Calculated properties

triclinic Ni6V6O19Cl2 in P1, intermediate defect pair by r²SCAN (remark: doubtful) → minimum Cl–Cl separation 3.519 Å
monoclinic Bi8Se5Cl in Cm, close dopant pair by r2SCAN+D3(BJ) → minimum Cl–Cl separation 4.022 Å
Y21Se12Cl2 in P-1, middle pair by r²SCAN → minimum Cl–Cl separation 5.563 Å
Ag4Hg2Sn2S5ClSe2 in P1, middle pair by r²SCAN → minimum Cl–Cl separation 4.956 Å
Bi3Sb9Se10Cl2Te6 in P1, far pair by r2SCAN+D3(BJ) → minimum Cl–Cl separation 7.965 Å